First-principles data

According to r2SCAN+rVV10, CsAs2Se4 (space group P-1) has an effective mass of holes at 4° to the b-axis of 0.85 m_e, a hole mass 28° off the a-axis of 1.4 m_e and an effective mass of holes in a direction inclined at 10° to [101] of 2.5 m_e.
According to r2SCAN+rVV10, ZnAl2Cl8 (space group C2/m) has a m_h* (∥ b) of 2.1 m_e, a m_h* (9° from c) of 5.3 m_e and a valence-band hole effective mass at an angle of 9° to the reciprocal axis a* of 20 m_e.
According to r2SCAN+rVV10, C16H10N4 (space group C2) has an effective mass of holes in a direction inclined at 8° to [10−1] of 3.2 m_e, a m_h* (∥ b) of 3.7 m_e and a hole effective mass at 23° from the normal to the ab plane of 5.2 m_e.
According to r2SCAN+rVV10, Ag2In2Te3Se (space group C2) has a hole mass 2° off the a-axis of 0.33 m_e, a m_h* (∥ b) of 0.63 m_e and a hole effective mass at 2° from the normal to the ab plane of 0.68 m_e.
According to r2SCAN+rVV10, C2H13B11KNO (space group C2/m) has a hole mass 12° off the a-axis of 15 m_e and a m_h* (∥ b) of 20 m_e.
According to r²SCAN, barium diuranate (space group I41/amd) has an effective mass of holes in the a–b plane of 4.6 m_e and a m_h* along c of 39 m_e.
At the r²SCAN level, CsAcMo2O8 (space group P-3m1) shows an effective mass of holes in the a–b plane of 6.3 m_e and a m_h* along c of 17 m_e.
At the r2SCAN+rVV10 level, LiPuSn2Se4 (space group P2/m) shows an effective mass of holes in a direction inclined at 6° to [10−1] of 0.21 m_e, an effective mass of holes in a direction inclined at 8° to [101] of 0.95 m_e and a m_h* (∥ b) of 1.6 m_e.
According to r2SCAN+rVV10, RbTl2YCl6 (space group R3) has an effective mass of holes in the a–b plane of 4.2 m_e and a m_h* along c of 5.3 m_e.
At the r2SCAN+U level, α-CoV2O6 (space group C2/m) shows a m_h* (∥ b) of 7.8 m_e, a hole mass 34° off the a-axis of 17 m_e and a hole effective mass at 34° from the normal to the ab plane of 33 m_e.
According to r2SCAN+rVV10, RbLuPo2 (space group R-3m) has an effective mass of holes in the a–b plane of 0.31 m_e and a m_h* along c of 2.2 m_e.
According to r²SCAN, Ca4Si3O9(OH)2 (space group Ama2) has a m_h* (∥ b) of 35 m_e and a m_h* along c of 39 m_e.
At the r2SCAN+rVV10 level, ordered ZrBr1.5Cl0.5 (space group Pmn21) shows a m_h* (∥ b) of 0.98 m_e, a m*_h,a of 1.1 m_e and a m_h* along c of 1.3 m_e.
At the r²SCAN level, Mg2InSbO6 (space group R3) shows an effective mass of holes in the a–b plane of 4.9 m_e and a m_h* along c of 3.0 m_e.
According to r²SCAN, NaBaAsO4 (space group P3m1) has an effective mass of holes in the a–b plane of 1.9 m_e.
According to r²SCAN, LaRhTiO6 (space group C2) has an effective mass of holes in a direction inclined at 22° to [101] of 4.7 m_e, a m_h* (∥ b) of 6.6 m_e and an effective mass of holes in a direction inclined at 21° to [10−1] of 10 m_e.